{"formula": "the reaction SiCl* + H* → HCl* + Si* on Co/Si-terminated CoSi(100) precovered with 16.2 Si per nm²", "case": "1.17 nm² cell", "xc": "RPBE//rev-vdW-DF2", "remark": "the surface itself rearranges; the layer rearranges into a lower form than its reference; an adsorbed state may be short-lived; the barrier may be far too high, as the path may not begin at the reactant's lowest pose; the layer is metastable", "activation energy E_a (reference: reactants adsorbed separately) [eV]": 2.41}
{"formula": "K2Mg5Sn3", "sg": "#139", "xc": "r2SCAN", "lattice parameter along the a axis [Å]": 4.975, "unit cell dimension c [Å]": 23.325}
{"formula": "ordered Hf0.5Zr0.5O2", "sg": "#7", "case": "Mn interstitial defect (Mn_{i}), atomically ordered alloy, minimum-energy site along the migration pathway", "xc": "PBEsol", "remark": "a rival form or path lies close; not checked against measurements", "relaxation volume in charge state 0 [Å3]": 9.4}
{"formula": "(100) face of bare copper", "case": "ordered monolayer of the alkyne C6H10 (R-C≡CH → RCC* + ½ H2, R = butyl), 4.51 × 10¹⁴ molecules/cm², 2 per cell", "xc": "r2SCAN+rVV10 on rev-vdW-DF2 geometries", "remark": "this kind of calculation missed its lab check; such changes were mostly too negative", "work-function modification Δϕ due to the coating [eV]": -1.76}
{"formula": "bare molybdenum(110)", "case": "reaction [C5H4N]* + HfCl4 → Cl* + [C5H4N]HfCl3* at a full inhibitor layer of pyridine (bound by pyridine → C5H4N* + ½ H2; 4.6 per nm²), supercell area 1.54 nm², p_gas = 10 Pa", "xc": "transition-state theory on r2SCAN+rVV10", "remark": "not checked against measurements; the product can fall back, so it assumes a further step that takes 1 s; with estimated vibrations", "log10 of the net rate per site in s⁻¹ at 150 °C, for this reaction in the absence of competing ones": -5.6, "log10 of the net rate per site in s⁻¹ at 250 °C, for this reaction in the absence of competing ones": -7.1, "log10 of the net rate per site in s⁻¹ at 350 °C, for this reaction in the absence of competing ones": -8.1}
{"formula": "gas-phase ion-pair formation e⁻ + SiH2(SMe) → SiH(SMe)⁺ + H⁻ + e⁻", "xc": "ωB97M-V//ωB97X-D3(BJ)", "remark": "not checked against measurements", "thermodynamic energy threshold E_thr at 0 K [eV]": 9.87}
{"formula": "aqueous reaction in which water, with the aid of HF, breaks the Si-Cl bond on post-halogen-etch silicon (modeled as the cluster SiH2(SiH3)-Cl)", "case": "3 additional explicit water molecules, 1 M etchant, associative mechanism", "xc": "ωB97M-V/SMD//B3LYP-D4", "remark": "this method missed its lab check; no saddle was found, so a constrained structure stands in for it", "ΔG_TS1 relative to the sum of the isolated reactants (Si–O bond making, T = 25 °C) [kJ/mol]": 33.5}
{"formula": "amorphous oxide with a metal composition of In:Ga:Zn = 3:1:2", "case": "O atom (bonded to 3 In at 2.05 to 2.20 Å), pristine, quenched model 3", "xc": "LAK on r2SCAN geometries", "remark": "such values missed their lab check; a learned potential made the glass", "electric quadrupole coupling constant C_Q of the O-17 nucleus [MHz]": 2.75}
{"formula": "an O dangling bond (backed by two Hf) with added H near the interface of amorphous HfO2 on monolayer WSe2", "case": "1.0 Å into the amorphous HfO2 from interface 2", "xc": "HSE06+D3(BJ)", "remark": "one site in one model; shallow levels aren't counted; a lower structure may be missing", "lowest-energy charge state throughout the monolayer WSe2 gap [e]": 0.00}
{"formula": "zinc-blende InSb", "sg": "F-43m", "case": "Cu on In's site", "xc": "HSE06", "remark": "a further charge may be stable; this method missed its lab check", "maximum stable charge state [e]": 0.00}
{"formula": "transition state in the aqueous cleavage of the Sn-O bond of Sn(OH)3-OSn(OH)3 (a cluster model of SnO2) by OH⁻", "case": "2 further explicit waters, etchant at 1 mol/L, hydrolysis; at this point: Sn-O breaks", "xc": "B3LYP-D4/C-PCM", "Sn-O bond distance (bond to the leaving group) [Å]": 3.054, "magnitude of the imaginary vibrational frequency [1/cm]": 80}
{"formula": "one Cr atom on suspended single-layer 1H-MoS2 with two vertically aligned S vacancies, one per face", "xc": "rev-vdW-DF2 on r2SCAN+rVV10 geometries", "remark": "not checked against measurements; the top is a crossing of two electronic states; assumes that the spin changes freely", "barrier to cross the sheet from its landing position [eV]": 2.28}
{"formula": "amorphous Ga2O3", "case": "H atom (neighbours Ga at 1.62 Å (which has 4 O), Ga at 2.13 Å (3 O); nearest O at 2.60 and 2.74 Å) at an O vacancy holding one H (charge 0; as H on metal; the missing O was bonded to 3 Ga; nearest metals Ga at 1.8 Å, Ga at 2.0 Å, Ga at 2.2 Å, Ga at 3.2 Å and Ga at 3.3 Å)", "xc": "HSE06 on r2SCAN geometries", "remark": "not checked against measurements; a learned potential made the glass; this form is never the stable one in HSE06", "Fermi contact term of the ¹H hyperfine interaction [MHz]": 33, "¹H hyperfine interaction along the principal axis of weakest coupling [MHz]": 22.9, "¹H HFCC (intermediate-magnitude principal component) [MHz]": 24.8, "¹H hyperfine coupling tensor principal component (largest in magnitude) [MHz]": 51.1}
{"formula": "gas-phase dissociation HfCl3(NHtBu) → HfCl2(NHtBu) + Cl", "xc": "ωB97M-V//ωB97X-D3(BJ)", "remark": "not checked against measurements", "D_0 [eV]": 5.34}
{"formula": "breakdown of CC(O)O already adsorbed on ruthenium (0001) into CO2* and adsorbed C", "xc": "harmonic transition-state theory on RPBE//rev-vdW-DF2", "log₁₀ of the forward rate constant k_f (s⁻¹) at 200 °C": 8.4, "log₁₀ of the forward rate constant k_f (s⁻¹) at 300 °C": 9.3, "log₁₀ of the forward rate constant k_f (s⁻¹) at 400 °C": 9.9, "log10 of the reverse rate coefficient in s⁻¹ per surface site at 300 °C, for unit coverages of the reacting species": 8.7}
{"formula": "diamond cubic Si", "sg": "#227", "case": "Te–vacancy pair (Te_{Si}–v_{Si}), μ_tot(q = 0) = 2 μB, μ_tot(q = -1) = 1 μB", "xc": "r2SCAN", "remark": "the spin is unsure; such barriers missed their lab check, and real ones can be far lower", "classical electron capture barrier at charge 0 from the configuration coordinate diagram [eV]": 0.01, "ΔE_b for e⁻ capture (Marcus), initial charge state 0 [eV]": 0.01, "Marcus hole-capture barrier, q = -1 [eV]": 0.51}
{"formula": "gas-phase dissociative ionization e⁻ + 4-FC6H4NH2 → C6H4F⁺ (SMILES Fc1cc[c]cc1) + NH2 + 2 e⁻", "case": "parent molecule: 4-fluoroaniline", "xc": "B2GP-PLYP-D3(BJ)//ωB97X-D3(BJ)", "remark": "this method's mean absolute error is over its lab check's limit", "thermodynamic energy threshold E_thr at 0 K [eV]": 12.93}
{"formula": "NH3 adsorbed on the Al-terminated Al3Ta(110) surface", "xc": "r2SCAN+rVV10//rev-vdW-DF2", "remark": "the same calculation in rev-vdW-DF2 missed its lab check", "adsorption energy E_ads (negative = bound) [eV]": -0.96}
{"formula": "4H-SiC", "case": "Mg–H defect pair (Mg_{Si}–H_{i}), 4H polytype, charge 0, spin 1/2, on the quasi-cubic site of Si, about C1 symmetry, nucleus: Mg with 1 H at 1.75 Å and 5 C at 2.00 to 2.60 Å, part of the defect, 2.07 Å from the atom with the most spin", "xc": "r2SCAN on HSE06 geometries", "remark": "rough, as it's sensitive to the k-mesh; the isotropic part lacks core polarization", "²⁵Mg isotropic hyperfine coupling constant [MHz]": 4.49, "anisotropic ²⁵Mg hyperfine coupling constant b (A∥ = a + 2b) [MHz]": -3.66}
{"formula": "reaction Ru(Me-amd)2(CO)2* → Ru(Me-amd)(CO)2* + Me-amd* on Ru/Si-terminated CsCl-type RuSi(110)", "case": "Me-amd: N,N'-dimethylacetamidinate", "xc": "RPBE//rev-vdW-DF2", "remark": "this method puts whole depositions too far uphill", "reaction energy relative to isolated adsorbed species, without coadsorbate interactions [eV]": -1.39}
{"formula": "amorphous oxide with a metal composition of In:Ga:Zn = 1:1:2", "case": "O atom (bonded to 1 In, 1 Ga and 2 Zn at 1.88 to 2.31 Å), pristine, quenched model 5", "xc": "r2SCAN", "remark": "such values missed their lab check; a learned potential made the glass; the sign means little, as η is near 1", "electric quadrupole coupling constant C_Q of the O-17 nucleus [MHz]": -3.40, "electric field gradient asymmetry parameter": 0.98}
{"formula": "an isolated pair of neutral Rh and W atoms", "case": "lowest electronic state found, head-on collision, by centre-of-mass energy", "xc": "scalar-relativistic ωB97M-V", "remark": "not checked against measurements; lacks spin-orbit coupling, which matters here", "apsis of the collision at 1 eV [Å]": 1.716, "apsis of the collision at 3 eV [Å]": 1.661, "apsis of the collision at 10 eV [Å]": 1.541, "apsis of the collision at 30 eV [Å]": 1.378, "apsis of the collision at 100 eV [Å]": 1.160}
{"formula": "monoclinic-phase WO3(001) with no adsorbates", "case": "reaction SiMe3(NMe2) → SiMe3* + NMe2* (dissociative adsorption), 1.08 nm² supercell", "xc": "RPBE//r2SCAN+rVV10", "remark": "r2SCAN+rVV10 missed its lab check on barriers; the path was followed in a higher electronic state", "forward reaction barrier from the adsorbed state [eV]": 1.81, "apparent barrier referenced to separated reactants [eV]": 3.04, "overall reaction barrier, maximum energy rise from any state to a subsequent state [eV]": 3.04}
{"formula": "Si_Ni at the (101) twin boundary of MnP-type NiSi", "case": "areal concentration: one antisite defect in every 1.01 nm²", "xc": "PBEsol", "remark": "not checked against measurements; the fracture surfaces are metastable", "change in interfacial cohesion per antisite atom from the Rice-Wang thermodynamic model (negative = embrittling), antisite atom relaxed to its most stable site on either fracture surface [eV]": -0.80}
{"formula": "initially clean w-ZnO(10-10) after exchanging 0.7 O per nm² for 2 Br each", "case": "removal of one surface atom as ZnBr2(g), 1.34 nm² supercell", "xc": "rev-vdW-DF2//r2SCAN+rVV10", "remark": "not checked against measurements; an upper bound", "ΔE_removal at the most favorable site found, with any ligands drawn from the surface [eV]": 3.08}
{"formula": "dissociative electron ionisation of an isolated B(SiH3)Cl2 molecule into BCl2⁺, neutral SiH3 and 2 outgoing electrons", "xc": "r2SCAN-D4//ωB97X-D3(BJ)", "remark": "not checked against measurements", "thermodynamic energy threshold E_thr at 0 K [eV]": 10.83}
{"formula": "gaseous Ta(O)Me2⁻", "case": "singlet, anion of: dimethyloxotantalum", "xc": "ωB97X-D3(BJ)", "Ta–O distance [Å]": 1.737, "Ta–C interatomic distance (central atom to ligand) [Å]": 2.194, "bond angle ∠(C–Ta–C) [degrees]": 132, "smallest C–Ta–O bond angle [degrees]": 111, "maximum bond angle θ(C-Ta-O) [degrees]": 112}
{"formula": "zinc-blende SiGe", "sg": "F-43m", "case": "interstitial Cu, an ordered alloy, charge 0, spin 1/2, about Td symmetry, nucleus: Si with 4 Ge at 2.40 Å, 7.21 Å from the atom with the most spin, mean of 4 alike", "xc": "PBEsol on HSE06 geometries", "remark": "probably depends on the cell's size", "site spin magnetisation (Voronoi-cell integration) [electrons]": 0.003}
{"formula": "gas-phase dissociation ZnEtI → ZnI + C2H5", "xc": "PBE0-D3(BJ)//ωB97X-D3(BJ)", "remark": "not checked against measurements", "D_0 [eV]": 2.68}
{"formula": "SrHfO3 with the perovskite structure", "case": "film orientation: (110), biaxial strain: 0%, SG: P-1, axes: pseudocubic, a ≤ b", "xc": "LDA", "remark": "the same calculation in PBEsol on the r2SCAN+rVV10 structure missed its lab check", "a-axis high-frequency permittivity ε_∞": 4.44, "relative permittivity at optical frequencies for E ∥ b": 4.47, "ε_∞ along c": 4.47}
{"formula": "reaction AlH(N(CH3)2)2* → Al(N(CH3)2)2* + H* on Al/Rh-terminated RhAl(110)", "xc": "RPBE//rev-vdW-DF2", "remark": "this method puts whole depositions too far uphill", "reaction energy relative to isolated adsorbed species, without coadsorbate interactions [eV]": 0.06}
{"formula": "HfO2/nitrided SiO2 on Si(001)", "case": "O atom (bonded to 2 Si at 1.63 to 1.64 Å with an angle of 134°; 2.7 Å into the amorphous SiO2 from the SiO2/HfO2 interface nearest the channel's upper face) in a stack", "xc": "r2SCAN ΔSCF on HSE06 geometries", "remark": "atoms' shifts narrowly missed their lab check; one small model of the interface", "O 1s core-level shift relative to the mean binding energy inside the amorphous SiO2 on the channel's top face [eV]": 0.27}